CsBe₄As₃ (P4/mmm, no. 123) was studied in PBEsol, where its m_e* equals 0.35 m0.

Within LDA, Cs2O8IBr (I-4m2) is found to have a m_e* of 0.47 m0.

Within TM, Rb₂KNbO₄ (I4̄2m, no. 121) is found to have a m_e* of 0.62 m0.

CaMgSe₂ (P4/mmm, no. 123) was studied in AM05, where its m_e* equals 0.27 m0.